[r2SCAN meta-GGA] wurtzite BeO (P63mc), W migration by the interstitial mechanism, path: the lowest for long-range travel within one plane, charge +2 (remark: a rival form or path lies close; the supercell may bias an open shell's anisotropy; it may have changed its form; not checked against measurements): migration energy at +2% biaxial strain in the (001) plane = 1.623 eV, E_m under [100] uniaxial stress at +1% strain (most favourable orientation) = 1.584 eV